## Ag4La in I4/mmm, No. 139
PBEsol results
average DOS within approximately ±0.4 eV of the Fermi level: 0.433 states/eV per atom
highest phonon frequency at q = 0 for the cell used in the calculation: 205.0 cm^-1

## RhBaCl6 in R-3m, No. 166
PBEsol results
remark: without LO-TO splitting
maximum zone-center phonon frequency (no LO-TO splitting): 342 cm^-1

## ZrAl2 in P6/mmm, -4.5% uniaxial strain along [1-100], other dimensions held
WC results
calculated band gap: 0.00 eV
experiment: unstrained ZrAl2 (P63/mmc): band gap = 0 eV (a metal, no gap)

## Pd2Fe2Cr in I4/mmm, No. 139, pressure: 3 GPa
PET-OMat-S (machine-learned potential) results
lowest optical phonon frequency at Γ (imaginary shown as negative): 92.69 cm^-1

## CrWTiC3 in P3m1, No. 156, in the unit cell of TiWTaC3
r2SCAN results
lowest optical phonon frequency at Γ (imaginary shown as negative): 37.10 cm^-1

## Al2Bi2BaO7 in R32, No. 155, (0001) in-plane biaxial strain of +1.5%
PBEsol results
energy difference ΔE with respect to the unstrained lattice: 3.288 meV/atom
average in-plane normal stress (+ tensile, − compressive): 1.980 GPa

## Mo2O3 in R-3c, No. 167, +1.5% [11-20] uniaxial strain
r2SCAN results
remark: without LO-TO splitting
maximum zone-center phonon frequency (no LO-TO splitting): 715 cm^-1

## L12 Al3Ti
r2SCAN results
bulk resistivity at room temperature: 10.8 μΩ·cm
experiment: Al3Ti (phase not stated): resistivity = 16.5 μΩ cm (fused sample)